tungstia(100) surface [#57], terminated by half a plane of O over W, from the bulk band edges; HSE; VBM depth below vacuum 8.73 eV
LuWO4 [P2/c], (010) surface, ending in 2 O over Lu, from the bulk band edges; r2SCAN+U; VBM depth below vacuum 5.67 eV
Ba3SrO4 (barium strontium oxide) [#65], (010) facet, terminated by Ba2O2 over BaSrO2, from the bulk band edges; r²SCAN; VBM depth below vacuum 2.82 eV
BaSr3S4 (barium strontium sulfide) [#123], (110) facet, terminated by BaSr3S4 over BaSr3S4, from the bulk band edges; HSE; VBM depth below vacuum 5.07 eV
KNaThF6 (potassium sodium thorium fluoride) [#147], (01-11) facet, terminated by F over KF2, from the bulk band edges; r²SCAN; VBM depth below vacuum 8.96 eV
scheelite-type calcium molybdenum oxide(112) surface, terminated by O over O, from the bulk band edges; r²SCAN; VBM depth below vacuum 7.76 eV
LaP6Si2(010) surface [#36], terminated by 3 P over LaP3, from the bulk band edges; r²SCAN; VBM depth below vacuum 5.09 eV
TlGaI4 (thallium gallium iodide) [#14], (100) facet, terminated by 2 I over Tl, from the bulk band edges; HSE; VBM depth below vacuum 6.77 eV